Simulation summary

r2SCAN predicts that Ce11BiO24 in P2/m, monoclinic has a volume of 13 Å³ per atom.